When sulfur incorporated on the selenium sublattice in ZnMgSe2 in #115 (an ordered alloy) is calculated with r2SCAN+rVV10, the Bader charge of the S atom (defect charge 0) is -1.32 e.